First-principles data

compound & space group & functional & volume per atom [Å^3/atom] \\
\hline
MoReTe4 & P-6m2, no. 187 & rev-vdW-DF2 & 25.5 \\